orthorhombic Ti3GaO (Cmcm, #63) by PBEsol+DMFT → highest long-lived on-site d-electron moment in the paramagnetic (PM) phase 0.183 μ_B, largest equal-time local magnetic moment of any d shell 1.613 μ_B
CdZnSSe (Pm) by HSE06 → a-axis lattice constant 7.067 Å, b lattice parameter 4.081 Å, unit-cell parameter c 13.47 Å
orthorhombic La3Bi7 (Cmmm, #65) by r²SCAN+SOC → mean density of states in a window of roughly ±0.2 eV centred on E_F 0.587 states/eV per atom
cubic Sc3ZrO (Pm-3m, #221), Vac(Zr)⁰, 40-atom cell by r²SCAN+SOC → mean density of states in a window of roughly ±0.4 eV centred on E_F 1.173 states/eV per atom
tetragonal Ca4Bi2Sb (I-42d, #122), Cd(Bi), 1 in 8 by LDA → mean density of states in a window of roughly ±0.4 eV centred on E_F 0.424 states/eV per atom
monoclinic Rb2PdCl4F2 (C2/m, #12), Ba(Rb), 1 in 8 by r²SCAN+D3(BJ) (remark: doubtful: the moment doesn't fit the electron count, so bands are partly filled on this k-mesh) → M_tot per cell 0.556 μ_B, largest local magnetic moment (spin contribution) 0.083 μ_B
orthorhombic Co2PtNi4 (Imm2, #44), (010) facet, 5.2 Å film by PET-OMat-S (machine-learned potential) → surface energy 2.37 J m⁻²
mercury diiodide, In(Hg) in a sheet, 1 in 8 by BEEF-vdW → electron work function 4.98 eV
rhombohedral InAl4N2P3 (R3m, #160), (11-20) facet, 5.5 Å film by LDA (remark: doubtful: it includes the strain energy of another functional's geometry) → surface energy 1.01 J m⁻²
monoclinic lithium cobalt(II) phosphate (C2/c, #15), P(Li)⁰, 42-atom cell by r²SCAN+rVV10 → M_tot per cell 18 μ_B, largest local magnetic moment (spin contribution) 2.659 μ_B
tetragonal AgCd2GaTe4 (I-42m, #121), In(Ga), 1 in 4 by HSE06 → computed largest E_g near the Fermi energy 1.307 eV, computed energy separation between the highest filled and lowest empty states 1.307 eV
Y4InSe3 (I4/mmm), P substituting for Se (site 2 of 2), 1 in 15 by r²SCAN+SOC (remark: doubtful: it includes the strain energy of another functional's geometry) → substitution energy 0.28 eV
tetragonal CsBr2 (I4/mmm, #139), (100) facet, 12.2 Å film by HSE06 → computed band gap 2.56 eV
trigonal In3AlAsSb3 (P3m1, #156) by r2SCAN → a-axis lattice constant 4.470 Å, unit-cell parameter c 14.79 Å
rhombohedral SnZrBr6 (R-3, #148) by r²SCAN+D3(BJ)-ATM → formation energy per atom -1.49 eV/atom
AlB2-type scandium diboride, K(Sc), 1 in 8 by PET-OMAD-S (machine-learned potential) → substitution energy 7.12 eV
orthorhombic PtAu (Pmmn, #59) by SG4 → volume 15.9 Å^3/atom
monoclinic MgAgInSeS2 (Cm, #8) by r2SCAN → volume 25.1 Å^3/atom
orthorhombic Ba2SrTi2O7 (Cmmm, #65) by PBEsol → formation energy per atom -3.13 eV/atom
tetragonal LaPdGeN (P4/nmm, #129), (100) facet, 7.9 Å film by r2SCAN → mean NN distance 2.169 Å, geometric slab thickness excluding atomic radii 6.458 Å, shortest interatomic distance d_min 1.894 Å
fluorite calcium difluoride, K(Ca), 6.25% K by r²SCANh → computed largest E_g near the Fermi energy 8.601 eV, M_tot per cell 1 μ_B, largest local magnetic moment (spin contribution) 0.072 μ_B [experimental value: undoped CaF2 (Fm-3m): band gap 11.8 eV]
monoclinic Sr3CaY2O6 (Cm, #8) by HISS → mean density of states in a window of roughly ±0.4 eV centred on E_F 0.186 states/eV per atom, Ca2YO3–Sr2YO3 mixing energy (P-3m1 endmembers as reference) 10.49 meV per atom
tetragonal BaAl2Ge2 (I4/mmm, #139), (101) facet, 16.1 Å film by HSE06 → mean density of states in a window of roughly ±0.2 eV centred on E_F 0.195 states/eV per atom
rhombohedral MgCd4Se2Te3 (R3m, #160) by LDA → harmonic mean of the directional hole effective masses 0.199 m_0